Computed values

α-cristobalite SiO2(101) with single silanols (one OH per surface Si) at 4.9 per nm², reaction O-V(NMe2)3* + H2O → O-V(NMe2)2(OH)* + HNMe2 (co-reactant's ligand exchange; following O-H* + V(NMe2)4 → O-V(NMe2)3* + HNMe2; the grafted V is bonded to one O of the surface), in-plane supercell area 1.63 nm²; transition-state theory on ωB97M-V//r2SCAN+rVV10 (remark: r2SCAN+rVV10 missed its lab check on barriers; the reference surface isn't in its lowest form; the reference surface relaxed to a lower form); log10 of the reaction rate per free site in s⁻¹ from the gas at 1 Torr and 100 °C 3.0; log10 of the reaction rate per free site in s⁻¹ from the gas at 1 Torr and 200 °C 2.5; log10 of the reaction rate per free site in s⁻¹ from the gas at 1 Torr and 300 °C 2.3; log10 of the reaction rate per free site in s⁻¹ from the gas at 1 Torr and 400 °C 2.1; log10 of the rate constant in s⁻¹ from the adsorbed state at 100 °C 8.0; log10 of the rate constant in s⁻¹ from the adsorbed state at 200 °C 8.8
Si0.5Ge0.5(100)-(2×1), with one F on each dimer atom, etch step F2(g) → F (on a further Ge) + F (on a further Si), with the surface's Si-Ge and Ge-F parted, and Ge-F formed (the first reaction of F2 near the Si-Si back bond of (*Si)SiF3; once the site has reacted with 2 F2), near the site: one Si atom starts bonded to Si at 2.34, Si at 2.36, Si at 2.38, Ge at 2.40 Å, 1.22 nm² cell; transition-state theory on r2SCAN+rVV10 (remark: this method missed its lab check on barriers; another bond may react more easily; one random arrangement of the alloy; the saddle may be that of another motion); log10 of the reaction rate per free site (s⁻¹) from the gas at 1 Torr and 250 °C 4.6; log10 of the reaction rate per free site (s⁻¹) from the gas at 1 Torr and 600 °C 4.2; log10 of the rate constant (s⁻¹) from the adsorbed state at 25 °C 11.7; log10 of the rate constant (s⁻¹) from the adsorbed state at 250 °C 12.0
Ge(111), with one H on each top Ge atom, etch step (*Ge)GeH2(OH) + HF(g) → *GeH + GeH2F(OH)(g) (HF breaking the last Ge-Ge back bond), 1.25 nm² cell; transition-state theory on HSE06-D3(BJ)//r2SCAN+rVV10 with a CCSD(T) cluster correction (remark: r2SCAN+rVV10 missed its lab check on barriers); log10 of the reaction rate per free site in s⁻¹ from the gas phase at 1 Torr and 25 °C -27.6; log10 of the reaction rate per free site in s⁻¹ from the gas phase at 1 Torr and 250 °C -14.5; log10 of the reaction rate per free site in s⁻¹ from the gas phase at 1 Torr and 600 °C -7.4; log10 of the rate constant in s⁻¹ for reaction from the adsorbed state at 25 °C -24.9; log10 of the rate constant in s⁻¹ for reaction from the adsorbed state at 250 °C -8.9; log10 of the rate constant in s⁻¹ for reaction from the adsorbed state at 600 °C -0.4
otherwise H-terminated Si(110), reaction SiCl4(g) → SiCl3* + Cl* (dissociative adsorption) at two top atoms that face each other across a trough (bare Si and bare Si), in-plane supercell area 1.25 nm²; transition-state theory on r2SCAN+rVV10 (remark: this method missed its lab check on barriers); log10 of the reaction rate per free site in s⁻¹ from the gas at 1 Torr and 400 °C -1.3; log10 of the reaction rate per free site in s⁻¹ from the gas at 1 Torr and 600 °C -0.4; log10 of the reaction rate per free site in s⁻¹ from the gas at 1 Torr and 800 °C 0.1; log10 of the reaction rate per free site in s⁻¹ from the gas at 1 Torr and 1000 °C 0.5; log10 of the rate constant in s⁻¹ from the adsorbed state at 400 °C 7.4; log10 of the rate constant in s⁻¹ from the adsorbed state at 600 °C 8.6
GaAs (001) (beta2(2x4) reconstruction, otherwise clean), reaction AsH3(g) + Cl* → AsH2* + HCl(g) (exchange with a surface group; the molecule's H atom bonds to the surface group's Cl atom, and the rest of the molecule stays on the surface) at a surface Ga atom at the trench's edge, neighbouring As site occupied by H, cell area 2.55 nm²; transition-state theory on rev-vdW-DF2//r2SCAN+rVV10 (remark: not checked against measurements); log10 of the reaction rate per free site in s⁻¹ from the gas at 1 Torr and 400 °C -5.3; log10 of the reaction rate per free site in s⁻¹ from the gas at 1 Torr and 550 °C -3.7; log10 of the reaction rate per free site in s⁻¹ from the gas at 1 Torr and 700 °C -2.6; log10 of the rate constant in s⁻¹ from the adsorbed state at 400 °C 1.3; log10 of the rate constant in s⁻¹ from the adsorbed state at 550 °C 3.5; log10 of the rate constant in s⁻¹ from the adsorbed state at 700 °C 5.0
hydroxylated α-Al2O3(0001), with 15.3 bridging OH per nm², reaction O-AlBr2* + H2O → O-AlBr(OH)* + HBr (co-reactant's ligand exchange; following O-H* + AlBr3 → O-AlBr2* + HBr; the grafted Al is bonded to one O and two OH of the surface), 1.37 nm² cell; transition-state theory on HSE06-D3(BJ)//r2SCAN+rVV10 (remark: r2SCAN+rVV10 missed its lab check on barriers; a lower path may exist; the products lie above the transition state; the saddle may be that of another motion); log10 of the reaction rate per free site in s⁻¹ from the gas at 1 Torr and 100 °C 4.4; log10 of the reaction rate per free site in s⁻¹ from the gas at 1 Torr and 200 °C 4.0; log10 of the reaction rate per free site in s⁻¹ from the gas at 1 Torr and 300 °C 3.9; log10 of the reaction rate per free site in s⁻¹ from the gas at 1 Torr and 400 °C 3.8; log10 of the rate constant in s⁻¹ from the adsorbed state at 100 °C 5.8; log10 of the rate constant in s⁻¹ from the adsorbed state at 200 °C 7.5